{"compound": "BeLiN", "space_group": "P2_1/c, No. 14", "method": "r²SCAN+rVV10", "shear modulus [GPa]": 72, "Young's modulus [GPa]": 174}
{"compound": "B2K2O6Zr", "space_group": "R-3m, No. 166", "method": "r²SCAN", "shear modulus [GPa]": 40, "Young's modulus [GPa]": 103}
{"compound": "Mg3S2Se", "space_group": "P-3m1, No. 164", "method": "r²SCAN", "shear modulus [GPa]": 53, "Young's modulus [GPa]": 129}
{"compound": "Ba4In2S5Te2", "space_group": "P4/mbm, No. 127", "method": "r²SCAN+rVV10", "shear modulus [GPa]": 22, "Young's modulus [GPa]": 55}
{"compound": "AlCaMg", "space_group": "Imma, No. 74", "method": "r²SCAN+rVV10", "shear modulus [GPa]": 33, "Young's modulus [GPa]": 80}
{"compound": "InIrO4", "space_group": "Cmmm, No. 65", "method": "GGA-PBEsol", "shear modulus [GPa]": 73, "Young's modulus [GPa]": 194}
{"compound": "Li4N6Si2Sr3", "space_group": "C2/m, No. 12", "method": "r²SCAN+rVV10", "shear modulus [GPa]": 69, "Young's modulus [GPa]": 169}
{"compound": "AlNd4Ru", "space_group": "F-43m, No. 216", "method": "r²SCAN+rVV10", "shear modulus [GPa]": 27, "Young's modulus [GPa]": 70}
{"compound": "B2Cu2S3Se", "space_group": "C2, No. 5", "method": "r²SCAN", "shear modulus [GPa]": 64, "Young's modulus [GPa]": 163}
{"compound": "FeO3Sr2", "space_group": "Immm, No. 71", "method": "r²SCAN", "shear modulus [GPa]": 58, "Young's modulus [GPa]": 147}
{"compound": "YCuTe2", "space_group": "P2/m", "method": "r²SCAN+rVV10", "shear modulus [GPa]": 23, "Young's modulus [GPa]": 59}
{"compound": "Li2Pd3Sn2", "space_group": "R3m, No. 160", "method": "r²SCAN+rVV10", "shear modulus [GPa]": 41, "Young's modulus [GPa]": 108}
{"compound": "C11b PdTi2", "method": "r²SCAN", "shear modulus [GPa]": 65, "Young's modulus [GPa]": 172}
{"compound": "Ba2InTe5Y", "space_group": "Cmc2_1, No. 36", "method": "r²SCAN+rVV10", "shear modulus [GPa]": 18, "Young's modulus [GPa]": 46}
{"compound": "N4OTi5", "space_group": "Immm, No. 71", "method": "r²SCAN", "shear modulus [GPa]": 174, "Young's modulus [GPa]": 432}
{"compound": "Au4Ca3", "space_group": "R-3, No. 148", "method": "r²SCAN", "shear modulus [GPa]": 18, "Young's modulus [GPa]": 49}
{"compound": "Ag8Cd4TiSi3Te8Se8", "space_group": "C2", "method": "r²SCAN+rVV10", "shear modulus [GPa]": 12, "Young's modulus [GPa]": 33}
{"compound": "aluminium sulfide", "space_group": "P-3m1, No. 164", "method": "r²SCAN+rVV10", "shear modulus [GPa]": 25, "Young's modulus [GPa]": 63}
{"compound": "Tm3Ni6Si2", "space_group": "Im-3m", "method": "r²SCAN", "shear modulus [GPa]": 80, "Young's modulus [GPa]": 201}
{"compound": "GeLa2Pt3", "space_group": "Pmm2, No. 25", "method": "r²SCAN+rVV10", "shear modulus [GPa]": 20, "Young's modulus [GPa]": 58}
{"compound": "Sr2CeMnO6", "space_group": "P21/c", "method": "r²SCAN", "shear modulus [GPa]": 64, "Young's modulus [GPa]": 168}
{"compound": "BiSc2Se", "space_group": "P-6m2, No. 187", "method": "r²SCAN+rVV10", "shear modulus [GPa]": 45, "Young's modulus [GPa]": 111}
{"compound": "lanthanum oxyselenide", "space_group": "P-3m1, No. 164", "method": "r²SCAN", "shear modulus [GPa]": 50, "Young's modulus [GPa]": 129}
{"compound": "Ag2HgS2SiTe2", "space_group": "C2, No. 5", "method": "r²SCAN+rVV10", "shear modulus [GPa]": 13, "Young's modulus [GPa]": 36}
{"compound": "AgBaFS", "space_group": "P4/nmm, No. 129", "method": "r²SCAN", "shear modulus [GPa]": 27, "Young's modulus [GPa]": 69}
{"compound": "Nb2Si", "space_group": "I4/mcm", "method": "GGA-PBEsol", "shear modulus [GPa]": 106, "Young's modulus [GPa]": 271}
{"compound": "Mn7Na32O32Ta", "space_group": "P1, No. 1", "method": "r²SCAN+U", "shear modulus [GPa]": 27, "Young's modulus [GPa]": 71}
{"compound": "Co3Fe2Ga", "space_group": "P-3m1, No. 164", "method": "GGA-PBEsol", "shear modulus [GPa]": 103, "Young's modulus [GPa]": 266}
{"compound": "Mn5Al", "space_group": "P-3m1", "method": "r²SCAN", "shear modulus [GPa]": 57, "Young's modulus [GPa]": 138}
{"compound": "orthorhombic strontium plumbate", "space_group": "Pnma, No. 62", "method": "GGA-PBEsol", "shear modulus [GPa]": 53, "Young's modulus [GPa]": 138}
{"compound": "FeO6Sb2", "space_group": "P4_2/mnm, No. 136", "method": "r²SCAN", "shear modulus [GPa]": 97, "Young's modulus [GPa]": 250}
{"compound": "sodium cobalt phosphate", "space_group": "Pnma, No. 62", "method": "r²SCAN+rVV10", "shear modulus [GPa]": 47, "Young's modulus [GPa]": 124}